Calculated properties

tetragonal Nb₂Mn in I4/mcm, tetragonal by DFT-HSE06 -> transverse speed of sound in a polycrystal 2.428 km/s, elastic Debye temperature 315.2 K
trigonal TiSiC₂ in P3m1, trigonal by N12 (remark: doubtful) -> static dielectric constant 24.2
orthorhombic magnesium metasilicate in Ibam, orthorhombic by DFT-PBEsol -> computed band gap 4.32 eV [measured: MgSiO3 (enstatite, Pbca): band gap 8.8 eV (300 K, normal-incidence specular reflectance)]
tetragonal Nb₂WAu₂ in I4/mmm, tetragonal by PBEsol+DMFT -> largest lasting moment of a d shell in the paramagnet 0.082 μB, largest instantaneous moment of a d shell 1.741 μB, mass enhancement of the quasiparticles 1.078
monoclinic HfTiSe₂Te₂ in Pm, monoclinic, +0.5% (100) biaxial strain by r2SCAN+D3(BJ) -> density of states within about 0.2 eV of the Fermi level 0.278 states/eV per atom, energy relative to the unstrained cell 0.408 meV/atom, mean in-plane stress, positive in tension 0.562 GPa
monoclinic In₂Se₂BrI in Cm, monoclinic by HSE06+D3 -> volume 34.7 Å³ per atom
KLiMgTe2 in I-4m2 by DFT-HSE06 -> formation energy -1.17 eV per atom
trigonal Zr₂Cu₄ZnAl in P3̄m1, trigonal by DFT-r2SCAN -> formation energy -0.32 eV per atom
orthorhombic WTi₃C₄ in Amm2, orthorhombic by DFT-HSE06 -> computed band gap 0.00 eV
trigonal Zr₂TiS₃Se₃ in P3m1, trigonal by DFT-HSE06 -> computed smallest direct gap 1.052 eV
tetragonal WZn₂Ga in P4/mmm, tetragonal by PET-OMat-S (machine-learned potential) (remark: without LO-TO splitting) -> highest zone-center phonon frequency 218 cm⁻¹
InGa3P2Sb2 in P3m1, -1.5% biaxial strain in the (0001) plane by optB88-vdW -> computed band gap 0.00 eV
Cd3Y6Al2In in Immm by HSE12s -> computed band gap 0.00 eV
trigonal AgCuBr₆ in P312, trigonal by SevenNet-l3i5 (machine-learned potential) (remark: doubtful: it relaxed to a cell whose proportions differ from the given one's by over 8%) -> lowest optical phonon at the zone centre (negative if imaginary) 19.08 cm⁻¹
Y2Cl2IBr3 in P1 by PET-OMat-S+D3(BJ) (machine-learned potential) -> volume 35.1 Å³ per atom
wurtzite-derived Mg₂PN₃, +2% biaxial strain parallel to (100), zero out-of-plane strain by PET-MAD-S 1.6 (machine-learned potential) -> energy relative to the unstrained cell 9.087 meV/atom, mean in-plane stress, positive in tension 6.530 GPa
Ag7Si in Fm-3m by TM -> density of states within about 0.2 eV of the Fermi level 0.243 states/eV per atom
tetragonal ScRh₂NiB in P4/mmm, tetragonal by DFT-PBEsol (remark: without LO-TO splitting) -> highest zone-center phonon frequency 633 cm⁻¹
orthorhombic SnSiGe₂ in Pmm2, orthorhombic, -1.6% [100] uniaxial strain by DFT-r2SCAN -> energy relative to the unstrained cell 2.529 meV/atom, uniaxial stress, positive in tension -1.875 GPa
monoclinic barium metaniobate in C2/m, monoclinic by MACE-MPA-0 (machine-learned potential) -> shear modulus (Hill average) 35.67 GPa, Young's modulus (Hill average) 92.59 GPa, Poisson's ratio (Hill average) 0.298, longitudinal speed of sound in a polycrystal 5.120 km/s, transverse speed of sound in a polycrystal 2.748 km/s, elastic Debye temperature 359.8 K
tetragonal ZrZn₂Ge in I4/mmm, tetragonal by DFT-r2SCAN -> resistivity times mean free path, ρλ (in the basal plane) 13.37 10⁻¹⁶ Ω m², resistivity times mean free path, ρλ (along c) 14.16 10⁻¹⁶ Ω m²
Ba3Pd3Zn3Ga2Si in Cm by DFT-PBEsol -> bulk modulus 57 GPa
CrB-type ScSi in Cmcm, -1% uniaxial strain along [010] by CHGNet 0.3.0 (machine-learned potential) (remark: without LO-TO splitting) -> highest zone-center phonon frequency 299 cm⁻¹
tetragonal HfTaRh₆ in P4/mmm, tetragonal by BEEF-vdW -> density of states within about 0.2 eV of the Fermi level 0.710 states/eV per atom
cubic titanium disulfide in Fd3̄m, cubic by CHGNet 0.3.0 (machine-learned potential) -> lowest optical phonon at the zone centre (negative if imaginary) 89.99 cm⁻¹
Rb2InScS4 in P-3m1 by DFT-PBEsol -> static dielectric constant 13.6
orthorhombic Co₅Pt in Cmmm, orthorhombic by rVV10 (remark: doubtful: it includes the strain energy of another functional's geometry) -> formation energy 0.02 eV per atom
tetragonal TaBiO₅ in P4/n, tetragonal by vdW-DF3-opt2 -> hole mass (harmonic mean over directions) 1.859 m_e
Pb2CdSnSe4 in R-3m by DFT-r2SCAN -> lattice constant a 4.252 Å, lattice constant c 41.68 Å, density 7.338 g/cm³, mean distance to the nearest neighbour 2.976 Å
cubic TlPN₂ in Fd3̄m, cubic by rVV10 (remark: without LO-TO splitting) -> highest zone-center phonon frequency 1211 cm⁻¹
YInS3 in R3c by DFT-PBEsol -> elastic constant C44 19.05 GPa, highest zone-centre vibration of the computed cell 317.5 cm⁻¹, Poisson's ratio (Hill average) 0.375, longitudinal speed of sound in a polycrystal 4.877 km/s, transverse speed of sound in a polycrystal 2.179 km/s, elastic Debye temperature 255.9 K
tetragonal NaZnCdGaO₄ in I4̄, tetragonal by DFT-PBEsol -> hole mass (harmonic mean over directions) 0.586 m_e, shear modulus (Hill average) 27.06 GPa, Young's modulus (Hill average) 74.17 GPa, highest zone-centre vibration of the computed cell 628.0 cm⁻¹, energy of mixing from NaCd2GaO4 and NaZn2GaO4 in the I-42m structure -6.41 meV/atom, Poisson's ratio (Hill average) 0.370